the (112) symmetric tilt grain boundary about the [1-10] axis in θ-CuAl2, with Co replacing Cu (solute coverage 1.21 atoms/nm²) was studied in PBEsol (remark: not checked against measurements; may include another fault beside the boundary; a lower structure may exist), where its ΔE_seg, most stable site, referenced to the like site in bulk CuAl2 (negative for binding) equals -0.52 eV.